Simulation summary

HSE06 predicts that BeKH3 (P2_1/c) has a calculated electronic band gap of 5.31 eV.
r2SCAN predicts that CrLiCsO4 (P2_1/c) has a calculated electronic band gap of 3.35 eV.
r2SCAN gives SnZn2Ir4Mg (P4/mmm) a calculated electronic band gap of 0.00 eV.
HSE06 predicts that ZnCaKBr5 (C2/c) has a calculated electronic band gap of 5.08 eV.
HSE06 gives C12H11F3N6 (P-1) a calculated electronic band gap of 4.75 eV.
HSE06 gives DyPmK2S4 (P2/m) (remark: 4f levels left out) a calculated electronic band gap of 3.14 eV.
r2SCAN predicts that V3TlO8 (P2_1/m) has a calculated electronic band gap of 1.98 eV.
GW (G0W0@r2SCAN) gives ZnSiAsP (Cc) a calculated electronic band gap of 1.97 eV.
HSE06 gives Sn2Ga2SrBa2 (Immm) a calculated electronic band gap of 0.00 eV.
r2SCAN predicts that Mn3Hf3Ge2Si (P-62m) has a calculated electronic band gap of 0.00 eV.
HSE06 gives Ba2OF2 (Ibam) a calculated electronic band gap of 4.83 eV.
HSE06 predicts that NbPbF7 (P2_1/m) has a calculated electronic band gap of 5.86 eV.
HSE06 gives AgCu3F7 (P-1) a calculated electronic band gap of 3.39 eV.
r2SCAN predicts that Pd7Ca2 (R-3m) has a calculated electronic band gap of 0.00 eV.
HSE06 gives HS2IO8 (P2_1/c) a calculated electronic band gap of 4.34 eV.
r2SCAN predicts that In2Cu4VTi (P4/mmm) has a calculated electronic band gap of 0.00 eV.